{"formula": "Be2C2TaV", "sg": "P-6m2, no. 187", "case": "ε_biax = +1.5% in the (10-10) plane, all other strains zero", "xc": "PET-OMat-S (machine-learned potential)", "strain energy per atom [meV atom⁻¹]": 7.696, "mean in-plane stress (negative in compression) [GPa]": 8.830}
{"formula": "SnGeSb4Se8", "sg": "Cm", "case": "-1.5% biaxial strain in the (010) plane", "xc": "DFT-r2SCAN", "strain energy per atom [meV atom⁻¹]": 2.183, "mean in-plane stress (negative in compression) [GPa]": -0.803}
{"formula": "Co3O8Zn2", "sg": "P63mc, no. 186", "case": "ε_biax = +1% in the (0001) plane, all other strains zero", "xc": "SevenNet-0+D3(BJ) (machine-learned potential)", "strain energy per atom [meV atom⁻¹]": 1.457, "mean in-plane stress (negative in compression) [GPa]": 2.251}
{"formula": "LaO12Sb5", "sg": "R-3m, no. 166", "case": "biaxially strained by +1.2% in the (0001) plane", "xc": "DFT-PBEsol", "strain energy per atom [meV atom⁻¹]": 2.864, "mean in-plane stress (negative in compression) [GPa]": 2.743}
{"formula": "NiZnGa4", "sg": "C2/m", "case": "-0.75% biaxial strain in the (001) plane", "xc": "MACE-MPA-0 (machine-learned potential)", "strain energy per atom [meV atom⁻¹]": 0.680, "mean in-plane stress (negative in compression) [GPa]": -0.854}
{"formula": "orthorhombic NbPO5", "sg": "Pnma", "case": "+2% uniaxial strain along [100], other dimensions held", "xc": "PET-OMat-S+D3(BJ) (machine-learned potential)", "strain energy per atom [meV atom⁻¹]": 4.364, "uniaxial stress (tension positive) [GPa]": 4.644}
{"formula": "Pb7SSe3Te3", "sg": "Cm", "case": "+3% shear strain between [100] and [010]", "xc": "GFN1-xTB (tight binding)", "remark": "doubtful: the cells may differ in a second way, such as a distortion that only some of them made, so their differences needn't come from the stated change", "strain energy per atom [meV atom⁻¹]": -10.30, "σ_shear [GPa]": 0.170}
{"formula": "ordered Mg0.5Zn0.5O", "sg": "P4/mmm, no. 123", "case": "biaxially strained by -1.5% in the (001) plane", "xc": "rigid-ion Morse (force field)", "strain energy per atom [meV atom⁻¹]": 4.708, "mean in-plane stress (negative in compression) [GPa]": -5.635}